First-principles data

[MACE-MPA-0+D3(BJ) (machine-learned potential)] Ca2TiPtO6 (C2/m), -1% biaxial strain in the (010) plane: energy relative to the unstrained cell = 2.740 meV/atom, mean in-plane stress, positive in tension = -3.953 GPa
[GFN1-xTB (tight binding)] WMoS2Se2, 2D form, +1.5% biaxial strain in its plane: energy relative to the unstrained cell = 4.852 meV/atom, mean in-plane stress, positive in tension = 1.622 N/m